First-principles data

Within r2SCAN+rVV10, amorphous Bi₂O₃-doped TiO₂ (6.4 mol% Bi₂O₃) (remark: a learned potential made the glass) is found to have a harmonic specific heat at 100 K of 0.209 J/g·K, a harmonic specific heat at 150 K of 0.330 J/g·K, a harmonic specific heat at 200 K of 0.427 J/g·K, a harmonic specific heat at 250 K of 0.500 J/g·K, a harmonic specific heat at 300 K of 0.553 J/g·K and a harmonic specific heat at 400 K of 0.622 J/g·K.